oxygen vacancy in amorphous Ga–Zn–O (Ga:Zn = 1:1) (162-atom sample no. 6, Fermi level at the conduction band minimum, against ½O2) was studied in r²SCAN (remark: a learned potential made the glass; not checked against measurements), where its formation energy of the most stable site plus percolation barrier for migration, charge +2 equals 4.64 eV.
Within HSE06 (relaxed in HSE06), oxygen vacancy in amorphous In–Zn–O (In:Zn = 2:1) (168-atom sample no. 6, Fermi level at the conduction band minimum, against ½O2) (remark: a learned potential made the glass; not checked against measurements) is found to have a formation energy of the most stable site plus percolation barrier for migration, charge +2 of 2.54 eV.
Within DD-PBE0, a-InGaZnO<sub>4</sub> (cooled at 270 K/ps) with interstitial H (168-atom sample no. 3, Fermi level at the conduction band minimum, against ½H2) (remark: a learned potential made the glass; the activation energy is too high, to judge by measurements) is found to have a formation energy of the most stable site plus percolation barrier for migration, charge +1 of 0.59 eV.
an O vacancy in amorphous Ga-Zn oxide (Ga:Zn = 1:2) (156-atom sample no. 3, Fermi level at the conduction band minimum, against ½O2) was studied in HSE (remark: a learned potential made the glass; not checked against measurements; corrected for the glass's own relaxation), where its formation energy of the most stable site plus percolation barrier for migration, charge +2 equals 4.63 eV.
interstitial H in amorphous In-Zn oxide (In:Zn = 1:2) (mean over samples, Fermi level at the conduction band minimum, against ½H2) was studied in r²SCAN (remark: a learned potential made the glass; the activation energy is too high, to judge by measurements), where its formation energy of the most stable site plus percolation barrier for migration, charge +1 equals -0.12 eV.
missing oxygen atom in the amorphous In<sub>2</sub>O<sub>3</sub> network (mean over samples, Fermi level at the conduction band minimum, against ½O2) was studied in HSE06 (relaxed in HSE06) (remark: a learned potential made the glass; not checked against measurements), where its formation energy of the most stable site plus percolation barrier for migration, charge +2 equals 2.24 eV.
Within HISS, O-site vacancy in amorphous quaternary In–Ga–Zn–O, In:Ga:Zn = 3:2:1 (174-atom sample no. 5, Fermi level at the conduction band minimum, against ½O2) (remark: a learned potential made the glass; not checked against measurements) is found to have a formation energy of the most stable site plus percolation barrier for migration, charge +2 of 4.58 eV.
Within HSE, H_i defect in amorphous In-Ga-Zn oxide, cation ratio In:Ga:Zn = 4:1:1 (174-atom sample no. 6, Fermi level at the conduction band minimum, against ½H2) (remark: a learned potential made the glass; the activation energy is too high, to judge by measurements) is found to have a formation energy of the most stable site plus percolation barrier for migration, charge +1 of -0.11 eV.